DFT results

Q: What does PET-OMat-S (machine-learned potential) give for Fe6AlAsN2 [I-42m]?
A: The C44 is 63.27 GPa.

Task: estimate the PET-OMAD-S (machine-learned potential) result for ordered Ga0.5Al0.5P [R3m, rhombohedral].
Answer: C44 38.15 GPa

Q: What does GGA-PBE give for ordered Na0.5Li0.5ScTe2 [P4/mmm, tetragonal]?
A: The C44 is 19.54 GPa.

Q: What does PET-OMat-S+D3(BJ) (machine-learned potential) give for Al2NP [R3m, rhombohedral]?
A: The C44 is 51.91 GPa, the Poisson's ratio (Hill) is 0.277, the Vickers hardness (empirical model) is 9.181 GPa, the longitudinal wave velocity of the polycrystalline aggregate is 8.425 km/s, the S-wave velocity of the polycrystalline material is 4.678 km/s and the Debye temperature ΘD from the average sound velocity is 632.1 K.

Task: estimate the SevenNet-l3i5 (machine-learned potential) result for C2SiZr [R3m, rhombohedral].
Answer: C44 27.21 GPa, Poisson's ratio (Hill) 0.348, longitudinal wave velocity of the polycrystalline aggregate 7.148 km/s, S-wave velocity of the polycrystalline material 3.449 km/s and Debye temperature ΘD from the average sound velocity 480.0 K

Task: estimate the SevenNet-l3i5 (machine-learned potential) result for MgBe3O4 (magnesium beryllium oxide) [P3m1, trigonal].
Answer: C44 38.77 GPa

Q: What does PET-MAD-S 1.6 (machine-learned potential) give for ordered W0.5Mo0.5B2 [R3m, rhombohedral]?
A: The C44 is 199.3 GPa.

Task: estimate the PET-MAD-S 1.6 (machine-learned potential) result for ordered Sc0.8In0.2N [R-3m, rhombohedral].
Answer: C44 126.5 GPa